RPBE-D3//r²SCAN+rVV10 run on CH₄ on Cl-functionalized α-cristobalite SiO₂(101) (4.9 Cl per nm²), associative (non-dissociative) adsorption at 0.61 nm⁻² (remark: not checked against measurements) finished: adsorption energy (negative if bound) = -0.13 eV
r²SCAN ΔSCF run on monoclinic HfO₂ (P2₁/c), Cu-N pair (Cuᵢ–N_O), charge +2, on the O site with 3 Hf at 2.04 to 2.14 Å, atom: Cu with 1 N at 1.84 Å, 3 O at 1.84 to 1.89 Å and 2 Hf at 2.56 Å, part of the defect (remark: such values missed their lab check, which had only other elements) finished: Cu 2p initial-state CLS vs. Cu_Hf (q = -3) = 7.74 eV